Computed values

[r²SCAN] orthorhombic AuScLu in #62: ρ = 10.18 g/cc, energy relative to competing phases = -17 meV per atom, E_coh = 4.66 eV/atom, electronic DOS g(EF) = 0.47 per eV per atom